Simulation summary

r2SCAN gives Cu$_2$LiSn in P6$_3$/mmc a ΔE$_f$ of -0.19 eV per atom. PBEsol gives CaGa$_2$Ni in Cmcm a ΔE$_f$ of -0.53 eV per atom. r2SCAN predicts that H$_3$NO$_3$W in Cm has a ΔE$_f$ of -1.36 eV per atom. r2SCAN predicts that Ca2NbN3 in P-1 has a ΔE$_f$ of -1.38 eV per atom.